CaAl2Te4 (space group Cccm) by DFT (PBEsol) => εs 14
CdSiP2 (space group I-42d) by RPA@r2SCAN => E_f -0.3 eV/atom [observed: formation enthalpy -108.8 kJ/mol]
HfTi2S6 (space group P-31m) by r2SCAN+D3(BJ) => lowest zone-center optical phonon frequency (negative if imaginary) 71.75 cm-1
Ta2PtTi3 (space group R-3m) by PET-OMat-S (machine-learned potential) (remark: without LO-TO splitting) => highest-frequency Γ mode without LO–TO splitting 404 cm-1